{"formula": "TiNbC", "sg": "P3m1", "xc": "PET-OMAD-S (machine-learned potential)", "remark": "doubtful: the cell is unstable against strain in DFT", "single-crystal elastic constant C44 [GPa]": 42.36}
{"formula": "Sn₇Ge₃Si₂", "sg": "#156", "xc": "GFN1-xTB (tight binding)", "single-crystal elastic constant C44 [GPa]": 18.65, "Poisson's ratio (Voigt–Reuss–Hill average)": 0.330, "Vickers hardness (empirical model) [GPa]": 3.320}
{"formula": "Sn₂Mn₆YSi₂Ge₂", "sg": "#191", "xc": "MACE-MPA-0 (machine-learned potential)", "single-crystal elastic constant C44 [GPa]": 77.16, "ω_max(Γ) of the simulation cell [cm^-1]": 307.4, "ΔE_mix vs. P6/mmm YMn₆Sn₄Ge₂ and P6/mmm YMn₆Si₄Ge₂ [meV per atom]": 61.92, "Poisson's ratio (Voigt–Reuss–Hill average)": 0.225, "longitudinal sound speed in the polycrystalline material [km s⁻¹]": 5.559, "transverse sound velocity vt of the polycrystalline aggregate [km s⁻¹]": 3.311}
{"formula": "hexagonal WO3", "sg": "P6/mmm", "xc": "r²SCAN", "single-crystal elastic constant C44 [GPa]": 64.79, "Poisson's ratio (Voigt–Reuss–Hill average)": 0.239, "longitudinal sound speed in the polycrystalline material [km s⁻¹]": 7.453, "transverse sound velocity vt of the polycrystalline aggregate [km s⁻¹]": 4.367, "Debye characteristic temperature from elastic data [K]": 585.4, "measured": "WO3 (phase not stated): Debye temperature 380 K (1 to 55 K, calorimetric, heat capacity)"}